First-principles data

We ran DFT (PBEsol) on InB3Al2N6 (space group Cm) and found that its mean B-site bond distance (CN = 4) is 1.702 Å.

When In2BAlN4 (space group Cm) is calculated with DFT (PBE), the mean B-site bond distance (CN = 4) is 1.770 Å.

When BAlN2 (space group Cm) is calculated with DFT (PBE), the mean B-site bond distance (CN = 4) is 1.662 Å.

We ran DFT (PBEsol) on In3BN4 (space group Pm) and found that its mean B-site bond distance (CN = 4) is 1.736 Å.

We ran r2SCAN meta-GGA on InBAsSb (space group Pm) and found that its mean B-site bond distance (CN = 4) is 2.292 Å.

We ran DFT (PBEsol) on Ga2B2AsSb3 (space group Pm) and found that its mean B-site bond distance (CN = 4) is 2.320 Å.

When B4PSb3 (space group Cm) is calculated with DFT (PBEsol), the mean B-site bond distance (CN = 4) is 2.194 Å.

When In4B2As3Sb3 (space group C2) is calculated with r2SCAN meta-GGA, the mean B-site bond distance (CN = 4) is 2.234 Å.

When B6P5As (space group Cm) is calculated with r2SCAN meta-GGA, the mean B-site bond distance (CN = 4) is 1.981 Å.

When GaB3P4 (space group Cm) is calculated with r2SCAN meta-GGA, the mean B-site bond distance (CN = 4) is 2.014 Å.

When BAl3As4 (space group Pm) is calculated with DFT (PBE), the mean B-site bond distance (CN = 4) is 2.200 Å.

When B3Al2Sb5 (space group C2) is calculated with r2SCAN meta-GGA, the mean B-site bond distance (CN = 4) is 2.325 Å.